Si (Fd-3m), Ge on Si's site at the Frank partial of interstitial type, Burgers vector 1/3⟨111⟩, line along ⟨110⟩, fault plane (111), core structure: 5/7 ring, with every atom fourfold, one defect per 15.4 Å of line / dielectric-dependent r²SCAN hybrid on r²SCAN geometries (remark: the same calculation in r2SCAN missed its lab check) / segregation energy to the dislocation for charge state 0, sign chosen so that positive means attraction 0.13 eV
GaAs (F-43m), Cu_Ga at the Ga core of the 90° Shockley partial dislocation, Burgers vector 1/6⟨112⟩, line along ⟨110⟩, glide plane (111), core structure: glide set, with the double-period reconstruction, one defect per 16.0 Å of line / r2SCAN (remark: this method missed its lab check in Si) / defect–dislocation binding energy at E_F = E_V + 0.21 eV, positive for attraction 1.29 eV / defect–dislocation binding energy at E_F = E_V + 0.82 eV, positive for attraction 0.02 eV
Ru (P63/mmc), interstitial B atom at a basal edge dislocation with b = 1/3⟨11-20⟩, Burgers vector b = 1/3⟨11-20⟩, dislocation line ∥ ⟨1-100⟩, glide plane (0001), defect spacing along the line 9.3 Å / PBEsol (remark: the same calculation in r2SCAN missed its lab check in other metals) / defect–dislocation binding energy, positive for attraction 2.19 eV
Ta (Im-3m), Ti on Ta's site at the 1/2⟨111⟩ screw dislocation, Burgers vector 1/2⟨111⟩, line along ⟨111⟩, one defect per 8.5 Å of line / RPBE on PBEsol geometries (remark: the same calculation in r2SCAN missed its lab check) / defect–dislocation binding energy, positive for attraction 0.15 eV
Cu (Fm-3m), Al on Cu's site at the 1/2⟨110⟩ edge dislocation, Burgers vector 1/2⟨110⟩, line along ⟨112⟩, glide plane (111), one defect per 8.7 Å of line / RPBE on PBEsol geometries (remark: the same calculation in r2SCAN missed its lab check) / defect–dislocation binding energy, positive for attraction 0.09 eV
SiC (P63mc), Si vacancy at the pure-edge threading dislocation with b = a, 4H, Burgers vector b = 1/3⟨11-20⟩, dislocation line ∥ [0001], (1-100) glide plane, most stable core found, one defect every 10.1 Å along the dislocation / HSE06 on r²SCAN geometries (remark: the same calculation in r2SCAN missed its lab check in Si; may not be converged with the cell's size; a better reconstructed core would probably bind less; a neighbour fills the vacancy at the core or in the bulk) / defect–dislocation binding energy at midgap E_F, q = 0 at the core and q = +1 in the bulk, positive for attraction 6.01 eV / segregation energy to the dislocation for charge state +1, sign chosen so that positive means attraction 5.63 eV
C (Fd-3m), As on C's site at the Lomer edge dislocation, Burgers vector 1/2⟨110⟩, line along ⟨110⟩, glide plane (001), core structure: 5/7 ring, one defect per 10.1 Å of line / HSE06 on r²SCAN geometries (remark: the same calculation in r2SCAN missed its lab check in Si; the crystal between the cell's cores is strongly sheared) / segregation energy to the dislocation for charge state +1, sign chosen so that positive means attraction 4.99 eV / segregation energy to the dislocation for charge state 0, sign chosen so that positive means attraction 7.25 eV
Co (P63/mmc), interstitial C atom at a basal edge dislocation with b = 1/3⟨11-20⟩, Burgers vector b = 1/3⟨11-20⟩, dislocation line ∥ ⟨1-100⟩, glide plane (0001), defect spacing along the line 8.7 Å / RPBE (remark: the same calculation in r2SCAN missed its lab check in other metals) / defect–dislocation binding energy, positive for attraction 0.39 eV
Mo (Im-3m), He_i at the pure screw dislocation, b = (1/2)⟨111⟩,, 1/2⟨111⟩ dislocation, line along ⟨111⟩, one defect every 8.1 Å along the dislocation / RPBE on PBEsol geometries (remark: the same calculation in r2SCAN missed its lab check in other metals) / defect–dislocation binding energy, positive for attraction 1.16 eV
W (Im-3m), substitutional Ir on the W site at the 1/2⟨111⟩ screw dislocation, 1/2⟨111⟩ dislocation, line along ⟨111⟩, one defect every 8.2 Å along the dislocation / PBEsol (remark: the same calculation in r2SCAN missed its lab check) / defect–dislocation binding energy, positive for attraction 1.11 eV
Rh (Fm-3m), Rh-site Si impurity at the edge dislocation (b = 1/2⟨110⟩), b = 1/2⟨110⟩, line direction ⟨112⟩, slip plane (111), defect spacing of 9.3 Å along the line / r²SCAN on PBEsol geometries (remark: this method missed its lab check in other metals) / defect–dislocation binding energy, positive for attraction 0.60 eV
GaN (P63mc), As on N's site at the threading edge (a-type) dislocation, Burgers vector 1/3⟨11-20⟩, line along [0001], glide plane (1-100), core structure: 5/7 ring, one defect per 10.4 Å of line / dielectric-dependent r²SCAN hybrid on r²SCAN geometries (remark: the same calculation in r2SCAN missed its lab check in Si) / E_bind to the dislocation, positive when bound, E_F at 51% of E_g from the valence band maximum, q_core = +2 and q_bulk = 0 3.05 eV
Ge (Fd-3m), V_Ge at an undissociated perfect screw dislocation, Burgers vector 1/2⟨110⟩, line along ⟨110⟩, core structure: glide set, reconstructed with a double period, one defect per 16.1 Å of line / r2SCAN (remark: this method missed its lab check in Si; the clean core has a lower form) / defect–dislocation binding energy at E_F = E_V + 0.05 eV, positive for attraction 1.78 eV / defect–dislocation binding energy at E_F = E_V + 0.15 eV, positive for attraction 1.75 eV
Ag (Fm-3m), Ag-site Si impurity at the edge dislocation (b = 1/2⟨110⟩), b = 1/2⟨110⟩, line direction ⟨112⟩, slip plane (111), defect spacing of 9.9 Å along the line / RPBE on PBEsol geometries (remark: the same calculation in r2SCAN missed its lab check) / defect–dislocation binding energy, positive for attraction 0.24 eV
InP (F-43m), Si_In at the In core of the 90° Shockley partial dislocation, Burgers vector 1/6⟨112⟩, line along ⟨110⟩, glide plane (111), core structure: glide set, with the double-period reconstruction, one defect per 16.7 Å of line / HSE06 on r²SCAN geometries (remark: the same calculation in r2SCAN missed its lab check in Si; includes the potential of a charged line, which depends on the cell) / segregation energy to the dislocation for charge state +1, sign chosen so that positive means attraction 0.72 eV
Al (Fm-3m), N interstitial at the 60° 1/2⟨110⟩ dislocation, b = 1/2⟨110⟩, line direction ⟨110⟩, slip plane (111), defect spacing of 8.5 Å along the line / r²SCAN on PBEsol geometries (remark: this method missed its lab check) / defect–dislocation binding energy, positive for attraction 0.43 eV